Simulation summary

## Si6C5Ge [Pm], B substituting for C (site 3 of 5), 1 in 10
HSEsol results
DOS within ~0.4 eV of EF: 0.025 states/eV per atom

## Sr2MnAsO6 [I4/m], neutral V_{Mn}, simulation box of 40 atoms
PBEsol results
total magnetic moment per cell: 9 Bohr magnetons
largest on-site spin moment: 2.489 Bohr magnetons

## Cd2HgSe2Te [P3m1]
Stillinger-Weber (force field) results
remark: without LO-TO splitting
highest optical phonon frequency at Γ: 249 1/cm

## WPtNi2 [I-4m2], (1 0 0) surface plane, slab thickness = 7.3 Å
PBEsol results
surface energy σ: 2.94 J m⁻²

## MgZr5In6 [P-1]
r²SCAN results
a: 5.453 Å
b lattice parameter: 6.280 Å
length of lattice vector c: 8.274 Å

## V6PtGa [Pm-3]
LDA results
DOS within ~0.4 eV of EF: 1.262 states/eV per atom

## Cd7HgS4Se4 [P1], neutral V_{S} (site 2 of 4), simulation box of 32 atoms
r²SCAN results
average nearest-neighbor outward relaxation at the defect site: -0.133 Å
maximum host-atom displacement: 1.387 Å

## LaPt4Ge12 [Im-3], neutral Ge interstitial, 34-atom cell
r²SCAN+SOC results
DOS within ~0.4 eV of EF: 0.349 states/eV per atom